First-principles data

Within GGA-PBEsol, HfTiN2 (space group P3m1) (+0.5% uniaxial strain along [1-100]) is found to have a mean lateral strain ε_lat of -0.123 %.
Within GGA-PBE, gallium tantalate (space group Cmc21) (+2% biaxial strain in the (010) plane) (remark: doubtful) is found to have a hole effective mass mh* harmonically averaged over directions of 1.534 m0.